{"formula": "the transition state of the gas-phase protolysis SiHCl3 + HN(CH3)2 → SiHCl2N(CH3)2 + HCl", "case": "singlet path", "xc": "ωB97X-D3(BJ)", "absolute frequency of the imaginary mode [cm^-1]": 88, "net charge of the first reactant fragment from Hirshfeld population analysis [e]": -0.31}
{"formula": "transition state of the gas-phase reaction Si(OCH3)3(CH2CH2CH3) + SiH3NHSiH3 → Si(OCH3)2(N(SiH3)2)(CH2CH2CH3) + CH3OH", "case": "singlet path; second reactant: a molecular model of an imide bridge; surface modeled: silicon nitride", "xc": "ωB97X-D3(BJ)", "absolute frequency of the imaginary mode [cm^-1]": 754, "net charge of the first reactant fragment from Hirshfeld population analysis [e]": 0.15}
{"formula": "transition state of the gas-phase reaction Hf(CH3)2Cp2 + SiH(OSiH3)3 → Hf(Si(OSiH3)3)(CH3)Cp2 + CH4", "case": "singlet path; second reactant: a molecular model of a hydride; surface modeled: silica", "xc": "ωB97X-D3(BJ)", "absolute frequency of the imaginary mode [cm^-1]": 1031, "Hf–H bond length (additional bond between the reactants) [Å]": 1.89, "Hf-H Mayer bond order (extra bond between the reactants)": 0.32, "C–Si bond length (additional bond between the reactants) [Å]": 2.74, "C-Si Mayer bond order (extra bond between the reactants)": 0.15, "net charge of the first reactant fragment from Hirshfeld population analysis [e]": 0.15}
{"formula": "activated complex of the insertion BCl₃(g) + SiCl₂(g) → BCl₂SiCl₃(g)", "case": "reaction path with 2S+1 = 1", "xc": "ωB97X-D3(BJ)", "absolute frequency of the imaginary mode [cm^-1]": 165, "net charge of the first reactant fragment from Hirshfeld population analysis [e]": -0.01}
{"formula": "transition structure for gas-phase silyl-group transfer between Al(CH₃)₃ and SiHCl₃ to form Al(SiCl₃)(CH₃)₂ and CH₄", "case": "reaction path with 2S+1 = 1", "xc": "ωB97X-D3(BJ)", "absolute frequency of the imaginary mode [cm^-1]": 1307, "Al–H bond length (additional bond between the reactants) [Å]": 1.68, "Al-H Mayer bond order (extra bond between the reactants)": 0.26, "net charge of the first reactant fragment from Hirshfeld population analysis [e]": 0.07}
{"formula": "the transition state of the gas-phase ligand exchange WCl6 + SiH2Cl2 → WHCl5 + SiHCl3", "case": "singlet path", "xc": "ωB97X-D3(BJ)", "absolute frequency of the imaginary mode [cm^-1]": 62, "W–Si bond length (additional bond between the reactants) [Å]": 3.17, "W-Si Mayer bond order (extra bond between the reactants)": 0.14, "net charge of the first reactant fragment from Hirshfeld population analysis [e]": -0.03}
{"formula": "gas-phase transition state leading from C₆H₅NH₂ and cyclic NHSiH₂NHSiH₂ to C₆H₅NHSiH₂NHSiH₂NH₂", "case": "singlet path; second reactant: a molecular model of a silazane ring of two Si; surface modeled: silicon nitride", "xc": "ωB97X-D3(BJ)", "absolute frequency of the imaginary mode [cm^-1]": 1038, "net charge of the first reactant fragment from Hirshfeld population analysis [e]": 0.23}
{"formula": "transition state of the gas-phase abstraction Ru(Me-amd)2(CO)2 + H → Ru(CH3NC(CH2)NCH3)(Me-amd)(CO)2 + H2", "case": "doublet path; Me-amd: N,N'-dimethylacetamidinate", "xc": "ωB97X-D3(BJ)", "absolute frequency of the imaginary mode [cm^-1]": 1473, "net charge of the first reactant fragment from Hirshfeld population analysis [e]": 0.01, "summed atomic spin populations Σρ_spin of the reactant 1 fragment": 0.57}
{"formula": "TS of the addition channel leading to W(NH₂)(OH)Cl₄ in the gas-phase reaction of WOCl₄ with NH₃", "case": "reaction path with 2S+1 = 1", "xc": "ωB97X-D3(BJ)", "absolute frequency of the imaginary mode [cm^-1]": 709, "net charge of the first reactant fragment from Hirshfeld population analysis [e]": -0.03}
{"formula": "the transition state of the gas-phase protolysis MoOCl3 + HI → MoOCl2I + HCl", "case": "doublet path", "xc": "ωB97X-D3(BJ)", "absolute frequency of the imaginary mode [cm^-1]": 642, "net charge of the first reactant fragment from Hirshfeld population analysis [e]": -0.14, "summed atomic spin populations Σρ_spin of the reactant 1 fragment": 0.98}
{"formula": "gas-phase TS for protolytic formation of W(NH₂NH)Cl₅ from WCl₆ and N₂H₄ with release of HCl", "case": "reaction path with 2S+1 = 1", "xc": "ωB97X-D3(BJ)", "absolute frequency of the imaginary mode [cm^-1]": 518, "net charge of the first reactant fragment from Hirshfeld population analysis [e]": -0.16}
{"formula": "transition state for the oxidative addition reaction PtCl₂(CO) + SiH₂Cl₂ → Pt(SiH₂Cl)Cl₃(CO) in the gas phase", "case": "reaction path with 2S+1 = 1", "xc": "ωB97X-D3(BJ)", "absolute frequency of the imaginary mode [cm^-1]": 101, "net charge of the first reactant fragment from Hirshfeld population analysis [e]": -0.10}
{"formula": "transition state of the gas-phase reaction Hf(CH3O)(MeCp)2(CH3) + SiH3NHSiH3 → Hf(N(SiH3)2)(MeCp)2(CH3) + CH3OH", "case": "singlet path; second reactant: a molecular model of an imide bridge; surface modeled: silicon nitride", "xc": "ωB97X-D3(BJ)", "absolute frequency of the imaginary mode [cm^-1]": 836, "net charge of the first reactant fragment from Hirshfeld population analysis [e]": 0.13}
{"formula": "the transition state of the gas-phase ligand exchange IrF6 + Al(C2H5)3 → Ir(C2H5)F5 + Al(C2H5)2F", "case": "quartet path, step 1 of 2", "xc": "ωB97X-D3(BJ)", "absolute frequency of the imaginary mode [cm^-1]": 88, "F–Al bond length (additional bond between the reactants) [Å]": 2.54, "F-Al Mayer bond order (extra bond between the reactants)": 0.15, "net charge of the first reactant fragment from Hirshfeld population analysis [e]": -0.35, "summed atomic spin populations Σρ_spin of the reactant 1 fragment": 2.00}
{"formula": "activated complex in the gas-phase conversion of Al(CH₃)₃ and SiH(OSiH₃)₃ into Al(Si(OSiH₃)₃)(CH₃)₂ and CH₄", "case": "singlet path; second reactant: a molecular model of a hydride; surface modeled: silica", "xc": "ωB97X-D3(BJ)", "absolute frequency of the imaginary mode [cm^-1]": 1375, "Al–H bond length (additional bond between the reactants) [Å]": 1.65, "Al-H Mayer bond order (extra bond between the reactants)": 0.28, "net charge of the first reactant fragment from Hirshfeld population analysis [e]": 0.05}
{"formula": "the transition state of the gas-phase protolysis WOF4 + HI → WOF3I + HF", "case": "singlet path", "xc": "ωB97X-D3(BJ)", "absolute frequency of the imaginary mode [cm^-1]": 591, "net charge of the first reactant fragment from Hirshfeld population analysis [e]": 0.00}